Calculated properties

According to r2SCAN, Bi2Hf3 (space group R-3m, #166) has a crystal density of 12.64 g/cm³, a nearest-neighbor distance averaged over all atoms of 3.051 Å, an a of 6.293 Å, a unit-cell parameter c of 21.91 Å and an average of the 11 shortest interatomic distances from the Hf site of 3.119 Å. At the r2SCANh level, Al2GaInAsPSb2 (space group P1, #1) shows an E_mix (ref. InGaAl2P2Sb2 and InGaAl2As2Sb2, both P2) of 0.928 meV atom⁻¹. According to HISS, ZnCu3W2 (space group P4/mmm, #123) has an electronic DOS in a window of about ±0.2 eV centered on the Fermi energy of 0.323 states/eV per atom. According to SevenNet-l3i5 (machine-learned potential), L12 Pd3Ti (space group Pm-3m, #221) (+2% equibiaxial strain in (001), other strain components zero) has a frequency of the lowest Γ-point optical mode (negative values denote imaginary frequencies) of -54.93 1/cm. According to HSE06, CaFeO4 (calcium ferrate(VI)) (space group I41/a, #88) (remark: without LO-TO splitting) has a highest-frequency Γ mode without LO–TO splitting of 892 1/cm. According to HISS, Os2SrO6 (space group P-31m, #162) has a cell volume per atom of 14 Å^3/atom. According to PBEsol, CsHI2 (space group I4/mcm) has a frequency of the lowest Γ-point optical mode (negative values denote imaginary frequencies) of 18.74 1/cm, an orientationally averaged electronic relative permittivity εr,∞ of 3.403, a mean long-wavelength refractive index of 1.845 and an extraordinary minus ordinary refractive index of -0.250. According to r2SCAN, GaAgSc (space group P-6m2, #187) (uniaxial strain ε = -0.75% along [1-100]) has an a of 4.442 Å, a unit-cell parameter c of 3.203 Å, a crystal density of 6.719 g/cm³, a nearest-neighbor distance averaged over all atoms of 2.715 Å, a minimum first-shell coordination distance d_min of Ga of 2.565 Å and a largest Ga–ligand distance in the first coordination shell of 2.574 Å. At the r2SCAN+D3(BJ) level, AlAsSnSe (space group P3m1, #156) shows a CBM effective mass of 0.14 mₑ. According to DD-r2SCANH, HgF2 (space group Pnma) has a calculated Eg of 4.2 eV. According to LDA, NbHfSi2O7 (space group C2, #5) (lattice fixed to that of HfVSi2O7) has an electronic DOS in a window of about ±0.4 eV centered on the Fermi energy of 0.461 states/eV per atom. At the HSE06 level, Mo2ZrTiSi2 (space group I4mm, #107) (lattice fixed to that of TiZrTa2Si2) (remark: without LO-TO splitting) shows a highest-frequency Γ mode without LO–TO splitting of 358 1/cm. At the MACE-MPA-0 (machine-learned potential) level, In5AuBa (space group P4/mmm, #123) shows a frequency of the lowest Γ-point optical mode (negative values denote imaginary frequencies) of 27.24 1/cm. According to PBEsol, In2Cd3MgCa6 (space group I4mm, #107) (remark: without LO-TO splitting) has a highest-frequency Γ mode without LO–TO splitting of 208 1/cm. According to LDA, HfSe (space group P63/mmc) has an electronic DOS in a window of about ±0.4 eV centered on the Fermi energy of 0.330 states/eV per atom. According to PBEsol, Au3Hf2Mg (space group P4/mmm, #123) has a frequency of the lowest Γ-point optical mode (negative values denote imaginary frequencies) of 52.40 1/cm. At the LDA level, Mg3SOSe (space group Cc, #9) (remark: doubtful: it includes the strain energy of another functional's geometry) shows an E_mix (ref. Mg3S2Se and Mg3O2Se, both Cc) of 43.18 meV atom⁻¹. According to r2SCAN+rVV10, gamma titanium aluminide has a cell volume per atom of 16 Å^3/atom. At the Stillinger-Weber (force field) level, Hg4CdSeS2Te2 (space group Cm, #8) shows a vt (polycrystal) of 1.577 km/s and a Debye temperature (elastic) of 171.9 K. According to SevenNet-l3i5 (machine-learned potential), Cu3Sc4 (space group R-3m, #166) has a Voigt–Reuss–Hill shear modulus of 26.92 GPa, a VRH Young's modulus of 73.07 GPa, an elastic stiffness constant C11 of 119.1 GPa, an elastic stiffness constant C12 of 70.44 GPa, an elastic stiffness constant C13 of 69.41 GPa and an elastic stiffness constant C33 of 112.3 GPa. According to r2SCAN, CsCO3 (space group R-3c, #167) has an a of 6.015 Å, a crystal density of 2.717 g/cm³ and a nearest-neighbor distance averaged over all atoms of 1.638 Å. At the r2SCAN level, Hf3TiB4 (space group Pmm2, #25) shows an electronic DOS in a window of about ±0.2 eV centered on the Fermi energy of 0.490 states/eV per atom. According to LAK, PbB2SnO6 (space group R-3, #148) (uniaxial strain ε = +2% along [0001]) has a cell volume per atom of 13 Å^3/atom. At the rVV10 level, ReNbS3Se (space group P3m1, #156) shows an electronic DOS in a window of about ±0.2 eV centered on the Fermi energy of 0.793 states/eV per atom, a Voigt–Reuss–Hill shear modulus of 22.11 GPa, a VRH Young's modulus of 58.20 GPa, an elastic stiffness constant C11 of 124.7 GPa, an elastic stiffness constant C12 of 71.68 GPa and an elastic stiffness constant C13 of 9.52 GPa.